Task: estimate the rev-vdW-DF2//r2SCAN+rVV10 result for the reaction TaCl5 → TaCl4* + Cl* at a full inhibitor layer of aniline (bound by aniline → C6H6N* + ½ H2; 5.4 per nm²), less one molecule per cell, on bare Cu(111) slab (surface cell area 1.48 nm²) (remark: not checked against measurements; from a constrained structure, not a true saddle; the top may be a constrained point on the way into the layer).
Answer: transition-state energy relative to the separated reactants 1.84 eV, surface reaction barrier starting from the adsorbed state 2.27 eV and inhibitor-induced shift in transition-state energy (inhibited minus uninhibited surface, each at its best site) 2.59 eV

Task: estimate the optB88-vdW//r2SCAN+rVV10 result for the reaction O-H* + MoCl5 → O-MoCl4* + HCl at a full inhibitor layer of aniline (bound by aniline + OH* → C6H6N* + H2O; 2.7 per nm²), less one molecule per cell, on amorphous MoO₃ surface bearing 4.1 OH groups per square nanometer, a model of the native oxide on Mo metal (surface cell area 1.46 nm²) (remark: not checked against measurements; from a constrained structure, not a true saddle; one patch of a glass that a learned potential made; the constraint may raise the top).
Answer: transition-state energy relative to the separated reactants -0.84 eV, surface reaction barrier starting from the adsorbed state 1.07 eV and inhibitor-induced shift in transition-state energy (inhibited minus uninhibited surface, each at its best site) -0.40 eV

Task: estimate the r2SCAN+rVV10 result for the reaction Ru(EtCp)2 → C14H17Ru* + H* (by C-H scission; Ru(EtCp)2 = bis(ethylcyclopentadienyl)ruthenium) at a full inhibitor layer of pyridine (bound by pyridine → C5H4N* + ½ H2; 4.7 per nm²), less one molecule per cell, on bare W(110) (1.48 nm² cell) (remark: not checked against measurements; the inhibitors move aside, over an unknown barrier).
Answer: transition-state energy relative to the separated reactants 0.09 eV, surface reaction barrier starting from the adsorbed state 1.39 eV, inhibitor-induced shift in transition-state energy (inhibited minus uninhibited surface, each at its best site) 4.11 eV and reaction energy before product desorption, relative to the separated reactants -0.64 eV

Task: estimate the optB88-vdW//r2SCAN+rVV10 result for the reaction Ru(tmm)(CO)3 → Ru(tmm)(CO)2* + CO (Ru(tmm)(CO)3 = tricarbonyl(trimethylenemethane)ruthenium) at a full inhibitor layer of bis(dimethylamino)dimethylsilane (bound by SiMe2(NMe2)2 + H* → SiC4H12N* + C2H7N; 2.3 per nm²), less one molecule per cell, on hydroxylated ZrO₂(1̄11) in the monoclinic phase, with 4.5 bridging OH/nm² (surface cell area 1.33 nm²) (remark: not checked against measurements; an unconfirmed saddle).
Answer: transition-state energy relative to the separated reactants 0.35 eV, surface reaction barrier starting from the adsorbed state 1.47 eV and inhibitor-induced shift in transition-state energy (inhibited minus uninhibited surface, each at its best site) -0.28 eV

Task: estimate the r2SCAN on r2SCAN+rVV10 geometries result for the reaction Si-O + H2O → Si-OH + H-O of one molecule with one Si-O bond in organosilicate glass (SiCOH) with one methyl group to three Si (modelled as Si30C10O55H30) (mean over 3 typical bonds) (remark: barely checked against measurements; the glass is a bond-switching model; probably about 0.2 eV too low, to judge by coupled cluster on molecules; at some sites a higher saddle may lie on the way).
Answer: ΔE‡ (relative to the separated gas molecule and glass) 1.57 eV and Ea (from the molecule's lowest state next to the bond) 1.83 eV

Q: What does optB88-vdW//r2SCAN+rVV10 give for the reaction O-H* + HfCl4 → O-HfCl3* + HCl at a full inhibitor layer of butanoic acid (bound by nPrCOOH + OH* → C4H7O2* + H2O; 3.4 per nm²), less one molecule per cell, on amorphous SiO₂ surface bearing 4.1 OH groups per nm² (surface cell area 1.45 nm²) (remark: not checked against measurements; an unconfirmed saddle; one patch of a glass that a learned potential made; the slab has a lower form)?
A: The transition-state energy relative to the separated reactants is -1.18 eV, the surface reaction barrier starting from the adsorbed state is 0.60 eV and the inhibitor-induced shift in transition-state energy (inhibited minus uninhibited surface, each at its best site) is -0.49 eV.

Task: estimate the r2SCAN+rVV10 result for the reaction Hf(NMe2)4 → C8H23HfN4* + H* (by C-H scission; Hf(NMe2)4 = tetrakis(dimethylamido)hafnium) at a full inhibitor layer of trimethoxy(propyl)silane (bound by Si(nPr)(OMe)3 → SiC6H15O3* + ½ H2; 1.9 per nm²), less one molecule per cell, on bare Ru(0001) (1.57 nm² cell) (remark: not checked against measurements; an unconfirmed saddle).
Answer: transition-state energy relative to the separated reactants -1.77 eV, surface reaction barrier starting from the adsorbed state 0.28 eV and inhibitor-induced shift in transition-state energy (inhibited minus uninhibited surface, each at its best site) 1.80 eV

Task: estimate the r2SCAN+rVV10 result for the reaction [O]* + MoCl5 → Cl* + [O]MoCl4 at a full inhibitor layer of CF3COOH (bound by CF3COOH → C2OF3* + O* + ½ H2; 3.9 per nm²) on bare Mo(110) (1.54 nm² cell) (remark: not checked against measurements).
Answer: transition-state energy relative to the separated reactants -0.03 eV, surface reaction barrier starting from the adsorbed state 0.69 eV, reaction energy before product desorption, relative to the separated reactants -0.08 eV and energy of the separated products relative to the separated reactants 0.54 eV

Q: What does r2SCAN+rVV10 give for the reaction N-H* + MoO2Cl2 → N-MoO2Cl* + HCl at a full inhibitor layer of CF3C2H4SH (bound by CF3C2H4SH + NH2* → C3H4SF3* + NH3; 3.4 per nm²) on non-crystalline Si₃N₄ with 4.3 surface NH₂ and 4.3 surface NH per square nanometer (surface cell area 1.16 nm²) (remark: not checked against measurements; an unconfirmed saddle; its edge-sharing tetrahedra may be unusually reactive; one patch of a glass that a learned potential made; the slab has a lower form)?
A: The transition-state energy relative to the separated reactants is 0.87 eV and the surface reaction barrier starting from the adsorbed state is 1.43 eV.

Task: estimate the r2SCAN+rVV10 result for the reaction O-H* + MoO2Cl2 → O-MoO2Cl* + HCl at a full inhibitor layer of phenol (bound by phenol + OH* → C6H5O* + H2O; 3.6 per nm²), less one molecule per cell, on amorphous Al₂O₃ surface bearing 7.2 OH groups per nm² (surface cell area 1.11 nm²) (remark: not checked against measurements; one patch of a glass that a learned potential made; the slab has a lower form).
Answer: transition-state energy relative to the separated reactants -0.05 eV, surface reaction barrier starting from the adsorbed state 1.02 eV, reaction energy before product desorption, relative to the separated reactants -0.46 eV and energy of the separated products relative to the separated reactants -0.02 eV

Task: estimate the PBE0-D3(BJ) on r2SCAN+rVV10 geometries result for the reaction Si-O + H2O → Si-OH + H-O of one molecule with one Si-O bond in porous organosilicate glass (SiCOH) with a CH3:Si ratio of 2:3 (Si₂₇C₁₈O₄₅H₅₄ model) (attack on Si bonded to 3 O and 1 C, cleaving one typical 1.63 Å bond to O that bridges 2 Si at 134°) (remark: barely checked against measurements; the glass is a bond-switching model; probably about 0.2 eV too low, to judge by coupled cluster on molecules).
Answer: ΔE‡ (relative to the separated gas molecule and glass) 1.41 eV and Ea (from the molecule's lowest state next to the bond) 1.76 eV

Q: What does r2SCAN+rVV10 give for the reaction Ru(tmm)(CO)3 → Ru(tmm)(CO)2* + CO (Ru(tmm)(CO)3 = tricarbonyl(trimethylenemethane)ruthenium) at a full inhibitor layer of aniline (bound by aniline + OH* → C6H6N* + H2O; 4.2 per nm²), less one molecule per cell, on amorphous HfO₂ surface bearing 6.7 OH groups per nm² (surface cell area 1.19 nm²) (remark: not checked against measurements; from a constrained structure, not a true saddle; one patch of a glass that a learned potential made)?
A: The transition-state energy relative to the separated reactants is 1.84 eV, the surface reaction barrier starting from the adsorbed state is 2.41 eV and the inhibitor-induced shift in transition-state energy (inhibited minus uninhibited surface, each at its best site) is 1.13 eV.

Task: estimate the HSE06-D3(BJ)//r2SCAN+rVV10 result for the reaction SiH3CH3(g) → SiH2CH3* + H* (dissociative adsorption) at the two atoms of the upper terrace's last dimer (bare Si and bare Si) on clean Si(001)-(2×1) with rebonded SB steps (4.73 nm² supercell) (remark: r2SCAN+rVV10 missed its lab check on barriers; the steps were kept buckled, though a level form with spins is lower in some methods).
Answer: transition-state energy relative to the separated reactants -0.33 eV and Ea,rev 1.97 eV

Task: estimate the rev-vdW-DF2 on r2SCAN+rVV10 geometries result for the reaction Si-C + HF → Si-F + H-C of one molecule with one Si-C bond in hydrogenated a-SiC containing 42 atom % H (Si₄₀C₄₄H₆₀ supercell) (a single bond of length 1.9 Å selected for low TS energy, target Si bound to 4 C, departing C bound to 4 Si at 84°, 104° and 136° from the bond) (remark: barely checked against measurements; the glass is a bond-switching model; probably about 0.2 eV too low, to judge by coupled cluster on molecules).
Answer: ΔE‡ (relative to the separated gas molecule and glass) 0.54 eV and Ea (from the molecule's lowest state next to the bond) 0.97 eV

Q: What does rev-vdW-DF2//r2SCAN+rVV10 give for the reaction [C5H7O2]* + HfCl4 → Cl* + [C5H7O2]HfCl3* at a full inhibitor layer of acetylacetone (enol) (bound by Hacac + OH* → C5H7O2* + H2O; 3.1 per nm²), less one molecule per cell, on amorphous Ta₂O₅ surface bearing 4.7 OH groups per nm² (surface cell area 1.27 nm²) (remark: not checked against measurements; a higher saddle may lie on the way; from a constrained structure, not a true saddle; one patch of a glass that a learned potential made; the slab has a lower form)?
A: The transition-state energy relative to the separated reactants is -0.62 eV and the surface reaction barrier starting from the adsorbed state is 1.62 eV.

Task: estimate the r2SCAN on r2SCAN+rVV10 geometries result for the reaction P=O + H2O → P(OH)-OH of one molecule with one P=O bond in glassy phosphosilicate network of composition Si₃₂P₄O₇₄ with 0.125 P atoms per Si (at one 1.45 Å P=O bond of the attacked PO4 unit, selected for low transition-state energy, the doubly bonded O bound to 1 P) (remark: barely checked against measurements; the glass is a bond-switching model; probably about 0.2 eV too low, to judge by coupled cluster on molecules).
Answer: ΔE‡ (relative to the separated gas molecule and glass) 0.90 eV and Ea (from the molecule's lowest state next to the bond) 1.28 eV